We ran TPSSh on S substituting for O (next to 2 Cd and 2 Sn) in MgCd2Sn3O6 in P1 (1 in 12) and found that its theoretical widest gap near the Fermi level is 2.338 eV and its theoretical gap between filled and empty levels is 2.338 eV. When the (10-10) surface of GaSiO3 in P-31m (8.1 Å film) is calculated with HSEsol, the theoretical smallest direct gap is 4.496 eV.